Calculated properties

Task: estimate the r2SCAN result for CoVO4 [Pnc2].
Answer: formation enthalpy -1.95 eV per atom

Q: What does HSE06 give for Tl3(SO4)F [#225]?
A: The theoretical Eg (direct) is 4.16 eV.

Task: estimate the r2SCAN result for Ba3ThZr2O9 [#150].
Answer: net magnetic moment μ 0.00 μB/atom

Task: estimate the r²SCAN+U result for CoFeVO4 [Imma].
Answer: maximum atomic magnetic moment μ_max 3.96 μ_B, magnetisation μ0M 0.00 T and ferromagnetic stabilization energy relative to the lowest competing magnetic order -89 meV per magnetic atom

Task: estimate the HSEsol result for HgThSe2 [#38].
Answer: D_calc 10.04 g/cm3

Q: What does r²SCAN+rVV10 give for TlCl2 [#140]?
A: The formation enthalpy is -1.03 eV per atom.

Task: estimate the r²SCAN+rVV10 result for KNaAlF5 [#123].
Answer: net magnetic moment μ 0.00 μB/atom

Q: What does r²SCAN+rVV10 give for Rb3Cr5O10 [#8] (remark: the magnetic order is undecided)?
A: The maximum atomic magnetic moment μ_max is 2.17 μ_B, the magnetisation μ0M is 0.62 T, the magnitude of the spin polarization at the Fermi level is 100 % and the ferromagnetic stabilization energy relative to the lowest competing magnetic order is 0.0 meV per magnetic atom.

Task: estimate the HSE06 result for RbSrTaO4 [#129].
Answer: theoretical energy band gap 3.57 eV

Q: What does r2SCAN give for cubic perovskite BaVO3?
A: The D_calc is 6.44 g/cm3, the energy relative to the most stable decomposition products is 77 meV per atom, the cohesive energy is 6.00 eV per atom and the DOS at the Fermi level is 0.30 per eV per atom.

Q: What does r2SCAN give for Ca3Cr2O5 [#71]?
A: The D_calc is 4.06 g/cm3 and the cohesive energy is 5.45 eV per atom.

Q: What does DD-r²SCANH give for KBO2 [#122]?
A: The theoretical energy band gap is 10.39 eV.

Q: What does r²SCAN+U give for La2MnFeO6 [#148]?
A: The volume is 11.9 Å³/atom.

Task: estimate the r2SCAN result for Ru2Os5B4 [#166].
Answer: formation enthalpy -0.18 eV per atom

Task: estimate the r2SCAN result for Tl4Cu2Fe4O9 [#2].
Answer: maximum atomic magnetic moment μ_max 3.53 μ_B, magnetisation μ0M 0.00 T and ferromagnetic stabilization energy relative to the lowest competing magnetic order -384 meV per magnetic atom

Q: What does r2SCAN give for LiLuPtGa [#216]?
A: The formation enthalpy is -0.85 eV per atom.